When a C atom (in a molecule with no bond to the surface; bonded to 3 H and O; one of 3 alike) of intact adsorbed SiPh(OMe)3 on (101)-oriented α-cristobalite SiO$_2$ with a single-silanol surface concentration of 4.9 × 10¹⁴ cm⁻² (coverage = 0.61/nm2) is calculated with PBEsol ΔSCF on r²SCAN+rVV10 geometries (remark: not checked against measurements), the core-level C 1s binding-energy shift (relative to C bonded to 3 H and O in gaseous SiPh(OMe)3) is 0.25 eV.